{"formula": "a single P adatom on W(211)", "xc": "transition-state theory on r2SCAN+rVV10 with PBEsol's prefactor", "remark": "this method missed its lab check on barriers; the program warned about an electronic state; the slab's magnetism may be an artefact", "adatom hop rate per path along the second-easiest diffusion direction at 25 °C [s⁻¹]": 1.4e-07, "adatom hop rate per path along the second-easiest diffusion direction at 100 °C [s⁻¹]": 0.0012, "adatom hop rate per path along the second-easiest diffusion direction at 250 °C [s⁻¹]": 34, "adatom hop rate per path along the second-easiest diffusion direction at 400 °C [s⁻¹]": 10000}